DFT results

With DFT-LDA, we obtain for LaYNb2O8 in C2 an avg. distance from Nb to its 4 NNs of 1.863 Å.
Calculations on YScNb2O8 in P2 with DFT (PBEsol) yield an avg. distance from Nb to its 4 NNs of 1.915 Å.
With DFT (PBEsol), we obtain for Ag3NbO4 in C2/c an avg. distance from Nb to its 4 NNs of 1.864 Å.